Al1 Bi2 Br1 Cl4 Se2 [P-1] was studied in r²SCAN+rVV10, where its net magnetic moment equals 0.00 μB per atom.
Within DFT-r2SCAN, Fe1 La1 Sb6 Th2 [C2] is found to have a net magnetic moment of 0.00 μB per atom.
Within DFT-PBE, Ag1 P1 Sr1 [P6_3/mmc] is found to have a net magnetic moment of 0.00 μB per atom.
Ba2SbCl [R-3m] was studied in HSEsol, where its net magnetic moment equals 0.00 μB per atom.
K2 Li1 O4 V1 [C2/m] was studied in DFT-r2SCAN, where its net magnetic moment equals 0.00 μB per atom.
Within DFT-PBE, B6 Ir1 W2 [Cmcm] is found to have a net magnetic moment of 0.00 μB per atom.
Within DFT-r2SCAN, Li1 S8 Sn4 [P-3m1] is found to have a net magnetic moment of 0.00 μB per atom.
Within DFT-PBE, double perovskite strontium magnesium tungstate [I4/m] is found to have a net magnetic moment of 0.00 μB per atom.
MnI2·2H2O [Immm] was studied in r²SCAN+rVV10, where its net magnetic moment equals 0.00 μB per atom.
Within DFT-PBE, Mg2 Pt1 Si1 [P6_3/mmc] is found to have a net magnetic moment of 0.00 μB per atom.
At1 I1 Te1 [Fmm2] was studied in r²SCAN+rVV10, where its net magnetic moment equals 0.00 μB per atom.
Within DFT-PBE, PrOS [Cmce] (remark: 4f moments left out) is found to have a net magnetic moment of 0.00 μB per atom.